Task: estimate the LDA result for C2 Si1 Zr1 (P3m1) (at 7.5 GPa).
Answer: volume 12 Å³/atom

Task: estimate the r2SCAN+rVV10 result for H1 Rh1 S2 (Pmn2₁).
Answer: mean electron mass 0.34 m_e

Q: What does HSE06 give for AgCu2I4 (P-42m)?
A: The bulk modulus is 20 GPa.

Q: What does AK13 give for Al1 In1 Mg1 Se4 (Imma)?
A: The hole mass (harmonic mean over directions) is 0.917 m_e.